Computed values

trigonal Al5 Ni1 Pt3(11-20) surface (space group P3m1) (6.2 Å film) was studied in HSE06 (remark: doubtful: it includes the strain energy of another functional's geometry), where its surface energy σ equals 1.38 J/m2. Within PET-OMAD-S (machine-learned potential), tetragonal Ag8 Au1(100) surface (space group I4/mmm) (12.9 Å film) is found to have a surface energy σ of 1.22 J/m2. orthorhombic Ir1 La2 Mg4 Rh1(010) surface (space group Amm2) (10.4 Å film) was studied in HSE06 (remark: doubtful: it includes the strain energy of another functional's geometry), where its surface energy σ equals 0.93 J/m2. Within HSE12s, tetragonal Ga1 La1 Rh1(100) surface (space group P4/nmm) (10.7 Å film) (remark: doubtful: it includes the strain energy of another functional's geometry) is found to have a surface energy σ of 1.08 J/m2. Within SevenNet-0 (machine-learned potential), monoclinic F6 Fe1 Y1(100) surface (space group C2/m) (7.9 Å film) is found to have a surface energy σ of 0.87 J/m2. Within PBEsol, the (100) surface of SrNiSi3 (space group I4mm) (8.3 Å film) is found to have a surface energy σ of 1.09 J/m2. Within r2SCAN, monoclinic F2 O3 Sr4(001) surface (space group C2/m) (15.3 Å film) is found to have a surface energy σ of 0.36 J/m2. Within PBEsol, trigonal ordered GaP₀.₅Sb₀.₅(11-20) surface (space group P3m1) (10.2 Å film) is found to have a surface energy σ of 0.44 J/m2.